Lu2WO6 [I-42m] was studied in TASK, where its electron band mass equals 3.13 m0.
Within rVV10+U, MgCd2ZnTe4 [R3m] is found to have an electron band mass of 0.08 m0.
Within GGA-PBEsol, tetragonal Be<sub>2</sub>CdHgSe<sub>4</sub> [No. 82] is found to have an electron band mass of 0.14 m0.
triclinic GaBr<sub>2</sub>I [No. 2] was studied in BEEF-vdW, where its electron band mass equals 1.66 m0.
hexagonal TiSiC<sub>2</sub> [No. 186] was studied in r2SCAN meta-GGA, where its electron band mass equals 0.41 m0.
Within r2SCAN+SOC, tetragonal Ga<sub>5</sub>NAs<sub>4</sub> [No. 82] is found to have an electron band mass of 0.06 m0.
cubic MgTiRhTl [No. 216] was studied in LDA (VWN), where its electron band mass equals 1.22 m0.
trigonal CsLiNiF<sub>6</sub> [No. 149] was studied in r2SCAN meta-GGA (remark: doubtful), where its electron band mass equals 5.22 m0.
LiAlS2 [I-42d] was studied in r2SCAN+rVV10, where its electron band mass equals 0.42 m0.
Within TASK, Sr2CuO2I [R-3m] is found to have an electron band mass of 1.04 m0.
Within r2SCAN+D3(BJ)-ATM, monoclinic Zn<sub>3</sub>Al<sub>3</sub>Sb<sub>2</sub>AsSe<sub>3</sub> [No. 8] is found to have an electron band mass of 0.14 m0.
Within DFT-LDA, Na2GeBr3Cl [Amm2] (remark: doubtful) is found to have an electron band mass of 0.66 m0.
Within DFT-LDA, monoclinic NaZrPO<sub>5</sub> [No. 15] is found to have an electron band mass of 1.34 m0.
Within SCAN+rVV10, HgSiF6 [R-3] is found to have an electron band mass of 0.65 m0.
Cu2AlInW4O16 [C2] was studied in r2SCAN+D3(BJ)-ATM, where its electron band mass equals 1.62 m0.
Within r2SCAN+D3(BJ), rhombohedral Na<sub>2</sub>LiWO<sub>3</sub>F<sub>3</sub> [No. 146] is found to have an electron band mass of 3.28 m0.
orthorhombic Na<sub>2</sub>AgAuF<sub>8</sub> [No. 69] was studied in r2SCAN meta-GGA (remark: doubtful), where its electron band mass equals 2.30 m0.
SrAcAlO4 [I4mm] was studied in GGA-PBEsol, where its electron band mass equals 0.53 m0.
monoclinic K<sub>2</sub>TeS<sub>3</sub> [No. 9] was studied in GGA-PBEsol (remark: doubtful), where its electron band mass equals 0.94 m0.
Within DFT-LDA, LiTlTiF6 [P312] (remark: doubtful) is found to have an electron band mass of 7.71 m0.
KTlCu2Br4 [I222] was studied in GGA-PBEsol, where its electron band mass equals 3.79 m0.
Within HISS, tetragonal B<sub>4</sub>CO<sub>4</sub> [No. 82] is found to have an electron band mass of 0.52 m0.
tetragonal Li<sub>2</sub>MgZnSb<sub>2</sub> [No. 115] was studied in DFT-LDA (remark: doubtful), where its electron band mass equals 0.16 m0.
rhombohedral Cu<sub>3</sub>NbS<sub>3</sub>Se [No. 160] was studied in TASK, where its electron band mass equals 1.28 m0.